Calculated properties

Q: What does r2SCAN+rVV10 give for Rb2AuHCl6 (I4/mmm)?
A: The ⟨V_Bader⟩(Rb) is 29.0 Å^3, the ⟨V_Bader⟩(Au) is 18.3 Å^3, the ⟨V_Bader⟩(H) is 2.4 Å^3 and the ⟨V_Bader⟩(Cl) is 30.0 Å^3.

Task: estimate the DFT-r2SCAN result for K2PbCr2O8 (R-3m).
Answer: chromium electric field gradient (V_zz) 0.70 ×10²¹ V/m², asymmetry parameter η of the Cr EFG tensor 0.00, magnitude of C_Q(Cr) 2.55 MHz and highest ν_NQR(Cr) 1.27 MHz

Q: What does DFT-r2SCAN give for Mg2Ge3O8 (C2/m)?
A: The average volume per atom is 10.3 A^3/atom.

Task: estimate the r2SCAN+rVV10 result for SrNbP (P4/nmm).
Answer: ε_2^inter(3 eV) 15 and ε_2^inter(5 eV) 6.6